Computed values

* ordered Hf0.75Zr0.25IrAs (P-43m, no. 215): PET-OMAD-S (machine-learned potential) bulk modulus 146 GPa
* ordered Sn0.5Ge0.5 (R-3m, no. 166), -2% equibiaxial strain in (0001): DFT-PBEsol volume 28.0 Å³ per atom
* ScInSb2S6 (R3m, no. 160), biaxially strained by +3% in the (0001) plane, cell otherwise fixed: r²SCAN+rVV10 lowest optical phonon at the zone centre (negative if imaginary) -27.84 cm⁻¹
* MgGe2 (R-3m, no. 166): DFT-HSE06 density of states within about 0.2 eV of the Fermi level 0.225 states/eV per atom, mean Fermi velocity 8.267 10⁵ m/s